DFT results

compound & symmetry & method & result \\
\hline
CaLaAgS3 & Cmcm & r2SCAN & formation energy -1.81 eV per atom \\
TiRh2Pt5 & Pbam & r2SCAN & interband ε2 (0.5 eV) 167; interband ε2 (0.75 eV) 99; interband ε2 (1 eV) 69; interband ε2 (1.25 eV) 64; interband ε2 (1.5 eV) 56; interband ε2 (2 eV) 40 \\
CaRh3GeSi & P-6m2 & r2SCAN & nearest neighbours (Rh–Si) 2.41 Å; nearest neighbours (Rh–Ge) 2.46 Å; nearest neighbours (Ca–Ge) 3.25 Å \\
iron rhodium germanide Fe₂RhGe & F4̄3m & r2SCAN & wavelength (dip in reflectance) 430 nm; reflectance (dip in reflectance) 41 % \\
PdSe₂S₄Cl₂ & P1̄ & r2SCAN & r2SCAN gap without the coupling 1.47 eV \\
Ag2SnTe3 & Cmc21 & r2SCAN+rVV10 & calculated least direct gap with spin-orbit coupling 0.08 eV \\
PrTl₃ intermetallic & Pm3̄m & r2SCAN & mean Bader charge (Pr) 1.36 e; mean Bader charge (Tl) -0.45 e \\
YAgGa intermetallic & P6̄2m & r2SCAN & interband ε2 (3 eV) 12; interband ε2 (5 eV) 7.6 \\